Computed values

formula  theory  net charge on the Mo atom in reactant 1 by Hirshfeld partitioning [e]  reacting O-H bond distance in reactant 2 [angstrom]  Mayer bond order of the reacting O-H bond in the second reactant  O Hirshfeld charge (reactant 2) [e]
gas-phase oxidative addition Mo(EtCp)2 + H2O → MoH(EtCp)2(OH)  ωB97X-D3(BJ)  0.36  0.96  1.00  -0.33